Calculations on ordered SnGeTe2.25S0.75 [No. 1] with PBE0 (remark: doubtful: it includes the strain energy of another functional's geometry) yield an alloy formation enthalpy from the P21/c parent compounds SnGeS3 and SnGeTe3 of 14.41 meV per atom.